Calculated properties

Within vdW-DF-C09, ZnCd3Ge4N8 (P1) (remark: doubtful: it includes the strain energy of another functional's geometry) is found to have an E$_{f}$ of -0.3 eV per atom.

A Cd-on-Ag substitution in AgAuF$_{5}$ (C2/c) (substituted fraction x = 1/4) was studied in rev-vdW-DF2, where its substitution energy equals -3.0 eV.

The (010) surface of AgCoF4 (Cmmm) (3.6 Å film) was studied in r2SCAN meta-GGA (remark: not the ground state), where its calculated bandgap equals 0.5 eV.

a F$_{2}$O$_{4}$Pb$_{2}$Se(110) slab (C2/c) (8.7 Å thick) was studied in HISS, where its calculated bandgap equals 5.8 eV.